{"formula": "O vacancy with 2 added H atoms near the monoclinic HfO2(001)/amorphous SiO2 interface", "case": "at a depth of 2.5 Å in monoclinic HfO2 from interface 1", "xc": "r²SCAN", "remark": "one site in one model; the same calculation in HSE06 missed its lab check", "+2/0 transition energy with respect to the valence-band top of monoclinic HfO2 [eV]": 2.83, "0/-2 transition energy with respect to the valence-band top of monoclinic HfO2 [eV]": 4.42}